Computed values

MACE-MPA-0 (machine-learned potential) run on Co2FePtNi2 (space group P4mm) (remark: without LO-TO splitting) finished: maximum zone-center phonon frequency (no LO-TO splitting) = 235 cm⁻¹
MACE-MPA-0+D3(BJ) (machine-learned potential) run on HfZrTiSiS₈ (space group I-4) (remark: without LO-TO splitting) finished: maximum zone-center phonon frequency (no LO-TO splitting) = 436 cm⁻¹
MACE-MPA-0 (machine-learned potential) run on BaSrAl4O4Se4 (space group C222) (remark: without LO-TO splitting) finished: maximum zone-center phonon frequency (no LO-TO splitting) = 697 cm⁻¹
MACE-MPA-0 (machine-learned potential) run on Sr₄CuAuSb₂ (space group P4/mmm) (remark: without LO-TO splitting) finished: maximum zone-center phonon frequency (no LO-TO splitting) = 126 cm⁻¹